First-principles data

[HSE] diamond cubic Si in Fd-3m, B on Si's site next to Se on Si's site, charge 0, spin 1/2, about Cs symmetry, nucleus: Si with 3 Si at 2.34 to 2.35 Å and 1 Se at 2.53 Å, with the most spin, mean of 2 alike (remark: probably depends on the cell's size; the isotropic part lacks core polarization): principal ²⁹Si hyperfine value (smallest in size) = -13.0 MHz, principal ²⁹Si hyperfine value (middle in size) = -13.0 MHz, principal ²⁹Si hyperfine value (largest in size) = -47.7 MHz
[HSE] 3C-SiC in F-43m, Pt on Si's site, 3C polytype, charge +1, spin 1/2, about C1 symmetry, nucleus: Si with 4 C at 1.86 to 1.88 Å, 3.12 Å from the atom with the most spin (remark: the isotropic part lacks core polarization): principal ²⁹Si hyperfine value (smallest in size) = 12.2 MHz, principal ²⁹Si hyperfine value (middle in size) = 12.8 MHz, principal ²⁹Si hyperfine value (largest in size) = 13.7 MHz